First-principles data

[PBEsol on HSE06 geometries] wurtzite GaN, gallium–nitrogen divacancy (V(Ga)–V(N)), charge -1, spin 1/2, about C1 symmetry, nucleus: Ga with 4 N at 1.95 Å, 3.49 Å from the atom with the most spin (remark: the isotropic part lacks core polarization): ⁶⁹Ga isotropic hyperfine coupling = -8.49 MHz, ⁶⁹Ga anisotropic hyperfine parameter b (A∥ = a + 2b) = 0.43 MHz
[r2SCAN on HSE06 geometries] β-Ga₂O₃, germanium-vacancy pair (Ge(Ga)–V(Ga)), charge -1, spin 1/2, on the Ga site with 4 O at a mean 1.84 Å and the Ga site with 4 O at a mean 1.84 Å, about Cs symmetry, nucleus: Ga with 6 O at 1.91 to 2.05 Å, 2.05 Å from the atom with the most spin, mean of 2 alike (remark: this charge is never the stable one; the isotropic part lacks core polarization; in a test radical the isotropic part was over 25% off the all-electron value): ⁶⁹Ga isotropic hyperfine coupling = -89.2 MHz, ⁶⁹Ga anisotropic hyperfine parameter b (A∥ = a + 2b) = 0.92 MHz
[PBEsol on HSE06 geometries] zinc-blende GaAs [F-43m], vacancy of As next to interstitial H, charge +1, spin 1/2, about Cs symmetry, nucleus: Ga with 1 H at 1.60 Å and 3 As at 2.45 to 2.46 Å, 3.94 Å from the atom with the most spin (remark: this charge is never the stable one; the isotropic part lacks core polarization): ⁶⁹Ga isotropic hyperfine coupling = 421 MHz, ⁶⁹Ga anisotropic hyperfine parameter b (A∥ = a + 2b) = 10.9 MHz
[DD-PBE0 on HSE06 geometries] InGaZnO₄ [#10], interstitial gallium, Ga and Zn ordered in rows, charge +2, spin 1/2, about Cs symmetry, nucleus: Ga with 4 O at 1.86 to 1.93 Å and 1 In at 2.47 Å, part of the defect, 2.47 Å from the atom with the most spin (remark: this charge is never the stable one; the isotropic part lacks core polarization): ⁶⁹Ga isotropic hyperfine coupling = 1021 MHz, ⁶⁹Ga anisotropic hyperfine parameter b (A∥ = a + 2b) = 41.9 MHz